First-principles data

SrSm2Al2O7 [I4/mmm] by HSE12s (remark: doubtful: the run may have ended in a false, metastable or unconverged electronic or spin state) => calculated widest band gap in the vicinity of the Fermi level 2.451 eV, calculated HOMO-LUMO gap 0.000 eV
NaAuO₂ [Cmcm], substitutional Co on the Au site, on 1 of 8 sublattice sites by DFT-PBEsol => calculated widest band gap in the vicinity of the Fermi level 0.643 eV, calculated HOMO-LUMO gap 0.643 eV
CuAu-ordered CuInS2 [P-4m2], Re substituting for In, 1 in 8 by hybrid DFT (HSE06) (remark: doubtful) => calculated widest band gap in the vicinity of the Fermi level 0.735 eV [observed: undoped CuInS2 (I-42d): band gap = 1.53 eV (bulk)]
La4YLuO9 [Cm] by DFT-PBEsol => calculated widest band gap in the vicinity of the Fermi level 3.854 eV, calculated HOMO-LUMO gap 3.854 eV
ordered In₀.₅Al₀.₅P₀.₁₂₅As₀.₈₇₅ [R3m], neutral vacant As site (site 5 of 7), supercell of 48 atoms by DFT (r2SCAN) (remark: doubtful) => calculated widest band gap in the vicinity of the Fermi level 0.215 eV
ordered GaP₀.₁₂₅As₀.₈₇₅ [P2], substitutional Al on the Ga site (site 3 of 4), on 1 of 16 sublattice sites by DFT-PBEsol => calculated widest band gap in the vicinity of the Fermi level 0.663 eV, calculated HOMO-LUMO gap 0.663 eV
Mg₁₂CSe₁₁ [Cc], middle dopant–dopant configuration by r2SCAN0 (remark: doubtful) => calculated widest band gap in the vicinity of the Fermi level 3.061 eV
BaB₂PbO₆ [R-3], substitutional Se on the O site, on 1 of 24 sublattice sites by hybrid DFT (HSE06) => calculated widest band gap in the vicinity of the Fermi level 2.743 eV, calculated HOMO-LUMO gap 2.743 eV
ScAgP₂O₇ [C2], substitutional Si on the P site, on 1 of 6 sublattice sites by hybrid DFT (HSE06) => calculated widest band gap in the vicinity of the Fermi level 4.402 eV, net μ_spin per cell 1 μ_B, maximum site-projected spin moment 0.301 μ_B
orthorhombic Ba₂SiO₄, substitutional H on the O site (site 2 of 3), on 1 of 16 sublattice sites by DFT-PBEsol => calculated widest band gap in the vicinity of the Fermi level 4.035 eV, calculated HOMO-LUMO gap 0.000 eV
BaIn₂As₂ [P2/m], substitutional Sn on the As site (site 2 of 4), on 1 of 16 sublattice sites by hybrid DFT (HSE06) => calculated widest band gap in the vicinity of the Fermi level 0.271 eV, calculated HOMO-LUMO gap 0.000 eV
post-titanite CaGe₂O₅ by B3PW91 => calculated widest band gap in the vicinity of the Fermi level 5.111 eV, calculated HOMO-LUMO gap 5.111 eV
TiVO₄ [Pmc2₁], neutral vacant O site (next to 2 Ti and 1 V), supercell of 24 atoms by hybrid DFT (HSE06) (remark: doubtful) => calculated widest band gap in the vicinity of the Fermi level 1.315 eV
SrAl₄O₇ [C2/c], substitutional As on the O site (site 1 of 4), on 1 of 28 sublattice sites by hybrid DFT (HSE06) (remark: doubtful) => calculated widest band gap in the vicinity of the Fermi level 1.800 eV [observed: SrAl4O7 (C2/c): optical gap = 5.11 eV (powder, doped with 15% Dy3+, combustion synthesis, UV absorption)]
Hf₂TiS₂Se₄ [P3m1] by SCAN0 => calculated widest band gap in the vicinity of the Fermi level 1.438 eV, calculated HOMO-LUMO gap 1.438 eV
Ba₄PbSn₃O₁₂ [Im-3m], neutral interstitial Li atom, supercell of 40 atoms by MS0 => calculated widest band gap in the vicinity of the Fermi level 0.848 eV, calculated HOMO-LUMO gap 0.000 eV
SrMoO₄ [C2/c], substitutional Au on the Mo site, on 1 of 4 sublattice sites by hybrid DFT (HSE06) (remark: doubtful: two programs disagree under PBEsol) => calculated widest band gap in the vicinity of the Fermi level 1.490 eV
Ca₃GeN₃ [R-3] by LC-ωPBE => calculated widest band gap in the vicinity of the Fermi level 5.678 eV, calculated HOMO-LUMO gap 5.678 eV
Ca2AgBiSe4 [P2/m], neutral Ca vacancy (site 2 of 2), 32-atom cell by hybrid DFT (HSE06) (remark: doubtful: the moment doesn't fit the electron count, so bands are partly filled on this k-mesh) => calculated widest band gap in the vicinity of the Fermi level 0.960 eV, calculated HOMO-LUMO gap 0.000 eV, net μ_spin per cell 1 μ_B, maximum site-projected spin moment 0.105 μ_B
CsMnCrF₆ [P312] by hybrid DFT (HSE06) => calculated widest band gap in the vicinity of the Fermi level 4.866 eV, calculated HOMO-LUMO gap 4.866 eV, maximum site-projected spin moment 4.647 μ_B
CaI₂ [R-3m], substitutional Te on the I site, on 1 of 24 sublattice sites by BEEF-vdW => calculated widest band gap in the vicinity of the Fermi level 2.726 eV, calculated HOMO-LUMO gap 0.453 eV [observed: undoped CaI2 (P-3m1): band gap = 6.0 eV]
Al₇As₅Sb₂ [I-4m2], neutral interstitial O atom, supercell of 28 atoms by rev-vdW-DF2 => calculated widest band gap in the vicinity of the Fermi level 0.625 eV, calculated HOMO-LUMO gap 0.625 eV
CaMg₂MnSe₄ [Fmmm], neutral vacant Mn site, supercell of 32 atoms by DSH => calculated widest band gap in the vicinity of the Fermi level 1.467 eV, calculated HOMO-LUMO gap 0.363 eV, net μ_spin per cell 3 μ_B, maximum site-projected spin moment 4.705 μ_B
chalcopyrite ZnSnAs₂, substitutional Cd on the Zn site, on 1 of 8 sublattice sites by hybrid DFT (HSE06) => calculated widest band gap in the vicinity of the Fermi level 0.622 eV, calculated HOMO-LUMO gap 0.622 eV [observed: undoped ZnSnAs2 (I-42d): band gap = 0.67 eV]